Calculated properties

SiClN(C(CH3)(NCH(CH3)2))(CH(CH3)2) on Si-terminated NiSi2(111) was studied in rev-vdW-DF2, where its Si-Cl bond length within the adsorbate equals 2.10 Å.
Si/Ti-terminated Ti5Si3(0001) with adsorbed SiClCH3 was studied in rev-vdW-DF2 (remark: the program warned about an electronic state; some starts fell apart, so it may be short-lived), where its Si-Cl bond length within the adsorbate equals 2.34 Å.